Computed values

PET-OMAD-S (machine-learned potential) run on W₃H₈ [Cmmm] finished: frequency of the lowest Γ-point optical mode (negative values denote imaginary frequencies) = -910.0 cm-1
DFT (PBE) run on ordered In₀.₇₅Ga₀.₂₅P [P4̄m2], (001)-plane biaxial strain: +1.6% finished: frequency of the lowest Γ-point optical mode (negative values denote imaginary frequencies) = 61.34 cm-1
GFN1-xTB (tight binding) run on CuPt-ordered InGaP2 [R3m], -1% biaxial strain in the (0001) plane finished: frequency of the lowest Γ-point optical mode (negative values denote imaginary frequencies) = 52.73 cm-1
MACE-MPA-0 (machine-learned potential) run on LaLuAl₂O₆ [I4̄2m] finished: frequency of the lowest Γ-point optical mode (negative values denote imaginary frequencies) = -155.5 cm-1